- vacancy-compensated Sc-doped ZrO₂ in the antipolar Pbca structure, 12.5% Sc on cation sites, 3.12% V_O on O sites, ε_xx = ε_yy = +2% referred to the polar phase's (111) plane, this phase's own lowest-energy orientation, one SQS realization, Zr₂₈Sc₄O₆₂: r²SCAN+rVV10 (remark: not checked against measurements) energy relative to the monoclinic film -14.0 meV per formula unit